Simulation summary

Compound & Space group & Case & Theory & Volume [Å³/atom] \\
\hline
Ti$_2$ZrNbGe$_2$Si$_6$ & #21 & +1.6% (010) biaxial strain & PET-OMat-S (machine-learned potential) & 15.9 \\